{"formula": "Zr3Nb2N5", "sg": "#12", "xc": "PET-OMat-S (machine-learned potential)", "remark": "without LO-TO splitting", "highest zone-center phonon [cm⁻¹]": 522}
{"formula": "HfTa2MoC4", "sg": "#12", "xc": "PET-OMAD-S (machine-learned potential)", "remark": "without LO-TO splitting", "highest zone-center phonon [cm⁻¹]": 718}
{"formula": "Y6BiSe5", "sg": "#12", "xc": "PET-OMat-S (machine-learned potential)", "remark": "without LO-TO splitting", "highest zone-center phonon [cm⁻¹]": 213}
{"formula": "NaRhS2", "sg": "#164", "xc": "PBEsol", "remark": "without LO-TO splitting", "highest zone-center phonon [cm⁻¹]": 327}